Computed values

wurtzite AlN with Sc on 8.33% of the cation sites, stress-free, one quasi-random Al44Sc4N48 cell, uniform polarization reversal through the layered hexagonal structure / DFT (r2SCAN) (remark: the same calculation in r2SCAN+rVV10 missed its lab check; real films switch at far lower fields) / homogeneous-switching coercive field from the path's steepest slope, forward 26.7 MV/cm / backward intrinsic coercive field (maximum-slope estimate from the switching path) 26.8 MV/cm
wurtzite Al0.67Sc0.33N containing 4.17 at.% lanthanum relative to total cations, zero stress, single Al30Sc16La2N48 SQS, homogeneous polarization switching via the nonpolar h-BN-like phase / r2SCAN+rVV10 (remark: this method missed its lab check; real films switch at far lower fields) / homogeneous-switching coercive field from the path's steepest slope, forward 15.2 MV/cm / backward intrinsic coercive field (maximum-slope estimate from the switching path) 16.7 MV/cm
vacancy-compensated Ba-doped Pca2₁ ZrO2, Ba on 3.12% of cation sites and vacancies on 1.56% of O sites, (001) film, 0% biaxial strain, Zr31BaO63 SQS cell, homogeneous polarization switching via Pbcm with O crossing the cation planes / DFT (r2SCAN) (remark: the same calculation in r2SCAN+rVV10 missed its lab check; real films switch at far lower fields) / homogeneous-switching coercive field from the path's steepest slope, forward 15.9 MV/cm / backward intrinsic coercive field (maximum-slope estimate from the switching path) 15.1 MV/cm
La,Y-codoped polar orthorhombic (Pca2_1) ZrO2 with La on 3.12% and Y on 3.12% of the cation sites and compensating vacancies on 1.56% of the O sites, no applied stress, Zr30LaYO63 quasirandom supercell (one configuration), homogeneous reversal via polar-spacer layer interchange / r2SCAN+rVV10 (remark: this method missed its lab check; real films switch at far lower fields) / homogeneous-switching coercive field from the path's steepest slope, forward 8.1 MV/cm / backward intrinsic coercive field (maximum-slope estimate from the switching path) 6.8 MV/cm
ZrO2:Ge (Pca2₁, Ge on 6.25% of cation sites), no applied stress, Zr30Ge2O64 quasirandom supercell (one configuration), homogeneous reversal via polar-spacer layer interchange / DFT (LDA) (remark: the same calculation in r2SCAN+rVV10 missed its lab check; real films switch at far lower fields) / homogeneous-switching coercive field from the path's steepest slope, forward 6.6 MV/cm / backward intrinsic coercive field (maximum-slope estimate from the switching path) 6.6 MV/cm
polar orthorhombic (Pca21) ZrO2 with Al on 6.25% of the cation sites and compensating vacancies on 1.56% of the O sites, (111) film at -1% biaxial strain, one quasi-random Zr30Al2O63 cell, uniform polarization reversal with oxygen crossing the cation planes, through Pbcm / DFT-PBEsol (remark: the same calculation in r2SCAN+rVV10 missed its lab check; the polar phase is strongly distorted; real films switch at far lower fields) / homogeneous-switching coercive field from the path's steepest slope, forward 15.9 MV/cm / backward intrinsic coercive field (maximum-slope estimate from the switching path) 13.2 MV/cm
Hf0.5Zr0.5O2:Ge (Pca2₁, Ge on 6.25% of cation sites), film orientation (111), biaxial strain -1%, one Hf15Zr15Ge2O64 SQS, switching path: uniform, polar ↔ spacer layer swap / r2SCAN+rVV10 (remark: this method missed its lab check; real films switch at far lower fields) / homogeneous-switching coercive field from the path's steepest slope, forward 8.6 MV/cm / backward intrinsic coercive field (maximum-slope estimate from the switching path) 9.1 MV/cm
polar orthorhombic (Pca21) ZrO2 with Ce on 9.38% of the cation sites, stress-free, one quasi-random Zr29Ce3O64 cell, uniform polarization reversal with oxygen crossing the cation planes, through Pbcm / DFT-PBEsol (remark: the same calculation in r2SCAN+rVV10 missed its lab check; real films switch at far lower fields) / homogeneous-switching coercive field from the path's steepest slope, forward 13.8 MV/cm / backward intrinsic coercive field (maximum-slope estimate from the switching path) 13.8 MV/cm
vacancy-compensated La-doped Pca2₁ Hf0.5Zr0.5O2, La on 6.25% of cation sites and vacancies on 1.56% of O sites, (001)-oriented film at +1% epitaxial strain, biaxial, one Hf15Zr15La2O63 special quasirandom structure, uniform switching through the t-phase / DFT (r2SCAN) (remark: the same calculation in r2SCAN+rVV10 missed its lab check; the tetragonal structure is no minimum here, so the path may pass by others; real films switch at far lower fields) / homogeneous-switching coercive field from the path's steepest slope, forward 8.8 MV/cm / backward intrinsic coercive field (maximum-slope estimate from the switching path) 5.7 MV/cm
ZrO2:Ti (Pca2₁, Ti on 6.25% of cation sites), (111) film, +2% biaxial strain, Zr30Ti2O64 SQS cell, homogeneous polarization switching via Pbcm with O crossing the cation planes / DFT (LDA) (remark: the same calculation in r2SCAN+rVV10 missed its lab check; real films switch at far lower fields) / homogeneous-switching coercive field from the path's steepest slope, forward 14.2 MV/cm / backward intrinsic coercive field (maximum-slope estimate from the switching path) 15.1 MV/cm
polar orthorhombic (Pca21) ZrO2 with Te on 6.25% of the cation sites, stress-free, one quasi-random Zr30Te2O64 cell, uniform polarization reversal with the polar and spacer layers swapping roles / DFT (r2SCAN) (remark: the same calculation in r2SCAN+rVV10 missed its lab check; the saddle didn't fully converge; another path to the same state is lower; real films switch at far lower fields) / homogeneous-switching coercive field from the path's steepest slope, forward 13.7 MV/cm / backward intrinsic coercive field (maximum-slope estimate from the switching path) 13.7 MV/cm
vacancy-compensated Ni-doped Pca2₁ HfO2, Ni on 9.38% of cation sites and vacancies on 4.69% of O sites, unstressed, one Hf29Ni3O61 SQS, uniform polarization inversion, polar → tetragonal → reversed polar / DFT (r2SCAN) (remark: the same calculation in r2SCAN+rVV10 missed its lab check; probably an upper bound; an electronic state is unsure; real films switch at far lower fields) / homogeneous-switching coercive field from the path's steepest slope, forward 11.2 MV/cm / backward intrinsic coercive field (maximum-slope estimate from the switching path) 7.5 MV/cm
wurtzite AlN containing 33.3 at.% indium relative to total cations, zero stress, single Al32In16N48 SQS, homogeneous polarization switching via the nonpolar h-BN-like phase / DFT (r2SCAN) (remark: the same calculation in r2SCAN+rVV10 missed its lab check; real films switch at far lower fields) / homogeneous-switching coercive field from the path's steepest slope, forward 37.4 MV/cm / backward intrinsic coercive field (maximum-slope estimate from the switching path) 37.8 MV/cm
polar orthorhombic (Pca21) ZrO2 with La on 3.12% of the cation sites and F on 1.56% of the anion sites, stress-free, one quasi-random Zr31LaO63F cell, uniform polarization reversal with the polar and spacer layers swapping roles / DFT (LDA) (remark: the same calculation in r2SCAN+rVV10 missed its lab check; real films switch at far lower fields) / homogeneous-switching coercive field from the path's steepest slope, forward 9.5 MV/cm / backward intrinsic coercive field (maximum-slope estimate from the switching path) 8.4 MV/cm
Y,Gd-codoped polar orthorhombic (Pca2_1) Hf0.5Zr0.5O2 with Y on 3.12% and Gd on 3.12% of the cation sites and compensating vacancies on 1.56% of the O sites, unstressed, one Hf15Zr15YGdO63 SQS, uniform polarization inversion, polar → tetragonal → reversed polar / DFT (r2SCAN) (remark: the same calculation in r2SCAN+rVV10 missed its lab check; real films switch at far lower fields) / homogeneous-switching coercive field from the path's steepest slope, forward 11.9 MV/cm / backward intrinsic coercive field (maximum-slope estimate from the switching path) 8.3 MV/cm
vacancy-compensated Ba-doped Pca2₁ Hf0.5Zr0.5O2, Ba on 3.12% of cation sites and vacancies on 1.56% of O sites, zero stress, single Zr16Hf15BaO63 SQS, homogeneous polarization switching via Pbcm, O ions crossing the cation planes / DFT (LDA) (remark: the same calculation in r2SCAN+rVV10 missed its lab check; real films switch at far lower fields) / homogeneous-switching coercive field from the path's steepest slope, forward 17.3 MV/cm / backward intrinsic coercive field (maximum-slope estimate from the switching path) 18.5 MV/cm